| crystal | system | method | remark | vertical optical emission energy, conduction band to defect, charge +1 before capture [eV] |
|---|---|---|---|---|
| monoclinic hafnia | Rh_Hf, net spin 2 μB at charge +1 and 1 μB at charge 0 | r²SCAN | the spin is unsure; such energies were too low in their lab check | 3.38 |